r2SCAN meta-GGA gives AuInO2 (R-3m) a B0 of 140 GPa.